Calculated properties

ωB97M-V/SMD//B3LYP-D4 with no outer waters run on [Ba(C4H4O6)(H2O)6] in water, distorted tricapped trigonal prismatic, singlet, ligand bound by 2 alcohol OH and 1 carboxyl O, protonated at coordinated alcohol O ×2; ligand, in any protonation state: L-tartrate finished: intrinsic atomic orbital partial charge on barium = 1.82 e, intrinsic atomic orbital (IAO) charge of the L-tartrate ligand = -1.86 e, mean net charge per inner-sphere water molecule in the intrinsic atomic orbital basis = 0.01 e, most positive IAO partial charge among the hydrogen atoms = 0.422 e
TASK on r2SCAN geometries run on bulk AlP (F-43m) in which S substitutes for 6.25% of the P (N_S = 1.5×10²¹ cm⁻³), neutral dopants on a regular lattice, r2SCAN cell of the dopant-free crystal, SOC off (remark: the same calculation in HSE06 missed its lab check) finished: calculated E_g(doped) − E_g(undoped), taken between host-like band edges = -0.007 eV
HSE06 hybrid DFT run on hexagonal La2O3 in P-3m1, Zr on La's site next to interstitial O, charge +2, spin 1/2, about C1 symmetry, nucleus: O with 1 O at 1.33 Å and 4 La at 2.60 to 2.82 Å, 1.33 Å from the atom with the most spin finished: principal component of A(¹⁷O) with the smallest absolute value = 28.0 MHz, oxygen-17 hyperfine interaction tensor eigenvalue with the middle absolute value = 31.8 MHz, ¹⁷O principal hyperfine coupling constant (largest in magnitude) = -155 MHz, core contribution to the ¹⁷O Fermi contact term = 49.8 MHz
RPBE ΔSCF on r2SCAN+rVV10 geometries run on uncovered (111) face of iridium, Cl atom (in Cl3Ti; bonded to Ti, and to Ir of the surface; one of 2 alike) of the adsorbed product of the step TiCl4 → TiCl3* + Cl*, at a coverage of 0.98/nm² (remark: its lab check passed, but had no case like this; the product may have lower forms) finished: Cl 2p3/2 core-level binding energy relative to E_F (calibrated against one experimental peak) = 198.62 eV
RPBE on r2SCAN geometries run on cubic RuTi in Pm-3m, cubic, vacancy-assisted scandium migration, Ti-site species + V_Ti pair, chemical-potential range cut off by elemental precipitation or spontaneous vacancies, stability against other compounds not imposed (remark: the same calculation in r2SCAN missed its lab check; an upper bound; diffusion in real samples may be far faster) finished: activation energy of diffusion with equilibrium vacancies, Ru-rich = 4.37 eV, activation energy of diffusion with equilibrium vacancies, Ti-rich = 5.85 eV
PW6B95-D3(BJ)//ωB97X-D3(BJ) (ωB97X-V for some structures) run on reactant complex of the gas-phase ligand exchange MoO2(acac)2 + AlCl3 → MoO2(acac)Cl + Al(acac)Cl2, singlet; acac: acetylacetonate (remark: not checked against measurements) finished: H(298 K) − ΣH(free reactants, 298 K) = -181.0 kJ/mol
r2SCAN+rVV10 run on amorphous InGaZnO4 with 6.9 OH/nm², band of the rock of CH3 bonded to C (mixed with the C-C stretch of CH3 bonded to C; the 3rd highest in wavenumber of 3 such; 2 modes per cell) at the reacting site before the step O-SiH2(NHtBu)* + H2O → O-SiH2(OH)* + tBuNH2 (earlier: SiH2(NHtBu)2 binds at O-H and loses NHtBu as tBuNH2), 1.2 nm² surface cell (remark: one small patch, and a learned potential made the glass) finished: assigned motion's contribution to the vibrational band = 70 %
r2SCAN-D4/SMD//B3LYP-D4 with no outer waters run on aqueous conversion of [Hg(C2H7NO)2]²⁺ (roughly seesaw, singlet, ligand bound by 2 alcohol OH and 2 amine N, protonated at coordinated alcohol O ×2) to [Hg(C2H7NO)2(H2O)]²⁺ (seesaw, singlet, ligand bound by 1 alcohol OH and 2 amine N, protonated at alcohol O and coordinated alcohol O), balanced by liquid water; ligand, in any protonation state: ethanolamine (remark: not checked against measurements) finished: ΔG° at 25 °C = 11.1 kJ/mol
r2SCAN ΔSCF run on amorphous In-Zn oxide (In:Zn = 1:1), O atom (neighbours Zn at 1.93 Å (which has 4 O), Zn at 1.97 Å (3 O), In at 2.21 Å (5 O), In at 2.49 Å (5 O); 2.77 Å from the defect) at an O vacancy with one H 2.2 Å away (charge -1; as H on metal; the missing O was bonded to 2 In and 1 Zn; the metals nearest to the vacant site are In at 1.6 Å, In at 1.8 Å, Zn at 2.3 Å, In at 3.2 Å and In at 3.3 Å) (remark: not checked against measurements; a learned potential made the glass; the structure isn't a minimum in HSE06; it may ionize in a larger cell; metals trap two of the electrons, and in HSE06 such forms are almost never as stable as charge +1; without the cell's charged background, about 0.2 eV higher per unit of positive charge) finished: O 1s core-level binding energy shift relative to the O average in the defect-free film = 0.07 eV
DFT (PBEsol) run on α-cristobalite SiO2(101) with a single-silanol density of 4.9 nm⁻², band of the Hf-O stretch of OH bonded to Hf (mixed with the bend of OH bonded to Hf; the 2nd highest in wavenumber of 3 such; one mode per cell) at the reacting site before the step Hf-O-H* + TiCl4 → Hf-O-TiCl3* + HCl (earlier: HfCl4 binds at O-H and loses Cl as HCl, then H2O replaces the grafted group's Cl with OH, releasing HCl (three times)), 1.6 nm² surface cell (remark: not checked against measurements; less sure, as it couples to atoms that were held; rough, from few k-points) finished: IR band intensity per simulation cell (sum over both field directions parallel to the surface) = 120 km/mol
HSE06 hybrid DFT run on AlN, pair made of a titanium-on-aluminum substitution and a zinc-on-aluminum substitution (TiAl–ZnAl), most stable geometry for each charge state (remark: not checked against measurements) finished: donor level (+1/0) above E_v = 0.39 eV, d(E_T − E_V)/dp, +1/0 level = -3 meV/GPa, shift per unit pressure of the (+1/0) trap depth measured from the conduction band edge, E_C − E_T = 46 meV/GPa
DFT-LDA run on polar orthorhombic (Pca21) Hf0.5Zr0.5O2 with Sr on 6.25% of the cation sites and compensating vacancies on 3.12% of the O sites, (001) film at 0% biaxial strain, one quasi-random Hf15Zr15Sr2O62 cell, uniform polarization reversal with oxygen crossing the cation planes, through Pbcm (remark: the same calculation in r2SCAN+rVV10 missed its lab check; real films switch at far lower fields) finished: intrinsic switching field from the maximum slope of the energy path, forward = 17.8 MV/cm, intrinsic switching field from the maximum slope of the energy path, backward = 18.2 MV/cm